TiPd2Sb (titanium palladium antimonide) in P4/mmm was studied in r2SCAN, where its length of lattice vector a equals 4.023 Å and its lattice constant c equals 4.115 Å.

A Cr substitutional on Mo (CrMo) (next to 2 Mo, 4 Nb and 2 Ti) in TiNb2Mo5 intermetallic in I4/mmm (x_Cr = 20%) was studied in r2SCAN, where its length of lattice vector a equals 6.306 Å, its lattice constant c equals 6.308 Å, its average distance from the dopant site to its 8 nearest neighbors equals 2.731 Å and its relative variation of the volume per atom equals -2.849 %.

Au4InSb (gold indium antimonide) in P2/c was studied in r2SCAN, where its length of lattice vector a equals 7.026 Å, its b lattice parameter equals 6.648 Å and its lattice constant c equals 5.621 Å.

MgCuP (magnesium copper phosphide) in P4/nmm was studied in HSE06, where its length of lattice vector a equals 3.837 Å, its lattice constant c equals 6.170 Å, its calculated density equals 4.344 g/cm³, its average nearest-neighbor distance equals 2.496 Å and its smallest interatomic separation equals 2.459 Å.

A Ge substitutional on Si (GeSi) (site 1 of 5) in ordered Sn0.1Si0.9 in Cm (substituted fraction x = 1/27) was studied in r2SCAN, where its length of lattice vector a equals 6.805 Å, its b lattice parameter equals 19.66 Å, its lattice constant c equals 3.924 Å, its average distance from the dopant site to its 4 nearest neighbors equals 2.410 Å and its relative variation of the volume per atom equals 0.370 %.

Zr4AlC3 (zirconium aluminum carbide) in P63/mmc was studied in r2SCAN, where its length of lattice vector a equals 3.340 Å and its lattice constant c equals 25.31 Å.

Ni substituting for Co (next to 4 Al, 4 Co and 4 W) in TiWCo3Al3 in P-4m2 (1 in 12) was studied in PBEsol (remark: doubtful), where its length of lattice vector a equals 3.756 Å, its lattice constant c equals 7.323 Å, its average distance from the dopant site to its 12 nearest neighbors equals 2.618 Å and its relative variation of the volume per atom equals 0.394 %.

Ag2HgSiS4 in I-42m was studied in r2SCAN, where its length of lattice vector a equals 5.571 Å, its lattice constant c equals 11.54 Å, its calculated density equals 5.308 g/cm³, its average nearest-neighbor distance equals 2.296 Å and its mean separation ⟨d⟩ between silver and its 4 closest neighbors equals 2.541 Å.